Computed values

C4H12Br4CuN2 in C2/c, at 12 gigapascals by rVV10 -> maximum local spin moment 0.407 Bohr magnetons
Ta3W in Immm by r2SCAN+rVV10+SOC -> density of electronic states g(E) within roughly 0.2 eV on either side of the Fermi level 0.906 states/eV per atom, Fermi velocity averaged over the Fermi surface 4.898 10⁵ m/s
B3InN4 in Amm2 by PBEsol -> harmonic average of the effective mass of holes over crystal directions 0.588 m0
stannite-type CuInMn2Se4 in I-42m, [110] axis strained uniaxially by +0.5% by HSE06 -> computed VBM–CBM gap 1.89 eV